Relaxed structures from a DFT study of gaseous NbF5(thf); name: pentafluoro(tetrahydrofuran)niobium

They can include metastable forms and fragments. An ion may have rearranged or come apart. Learned potentials proposed many of the starting structures.

The neutral form of NbF5(thf) (4 C, 5 F, 8 H, 1 Nb and 1 O atoms, singlet), relaxed in ωB97X-D3(BJ):
19
pbc="F F F"
Nb 1.153 -2.178 0.169
F 2.01 -3.802 0.286
F -0.604 -2.838 0.111
F 1.126 -2.004 -1.699
F 2.689 -1.097 0.195
F 0.907 -1.845 1.999
C -1.532 1.415 0.202
C -0.301 2.021 -0.479
C 0.45 0.789 -0.962
O 0.131 -0.23 0.026
C -0.955 0.191 0.897
H -2.28 1.113 -0.548
H -2.017 2.1 0.913
H -0.553 2.698 -1.308
H 0.307 2.581 0.249
H 0.096 0.426 -1.939
H 1.542 0.896 -0.986
H -1.649 -0.655 0.992
H -0.521 0.421 1.882

The cation of NbF5(thf) (4 C, 5 F, 8 H, 1 Nb and 1 O atoms, charge +1, doublet), relaxed in ωB97X-D3(BJ):
19
pbc="F F F"
Nb -0.145 -3.216 0.503
F 1.084 -3.239 1.845
F 0.163 -4.967 0.038
F 0.349 -2.678 -1.193
F -0.42 -1.342 0.813
F -1.893 -3.519 0.913
C 0.292 2.278 0.477
C 1.144 1.298 -0.343
C 0.15 0.77 -1.364
O -1.144 0.892 -0.779
C -1.081 1.625 0.437
H 0.246 3.272 0.005
H 0.65 2.404 1.507
H 2.008 1.776 -0.824
H 1.507 0.467 0.281
H 0.059 1.395 -2.285
H 0.233 -0.276 -1.713
H -1.993 2.245 0.483
H -1.208 0.814 1.197

The anion of NbF5(thf) (4 C, 5 F, 8 H, 1 Nb and 1 O atoms, charge -1, doublet), relaxed in ωB97X-D3(BJ):
19
pbc="F F F"
Nb 1.192 -1.856 0.421
F 2.43 -2.997 1.381
F -0.402 -2.892 1.03
F 1.157 -2.72 -1.282
F 2.66 -0.645 -0.215
F 0.826 -0.556 1.809
C -1.18 1.341 0.587
C 0.086 1.771 -0.189
C 0.21 0.715 -1.285
O -0.317 -0.473 -0.68
C -1.483 -0.073 0.058
H -2.03 2.018 0.401
H -0.983 1.316 1.667
H 0.017 2.79 -0.601
H 0.969 1.708 0.462
H -0.41 0.959 -2.17
H 1.242 0.5 -1.587
H -2.339 -0.072 -0.641
H -1.645 -0.832 0.834
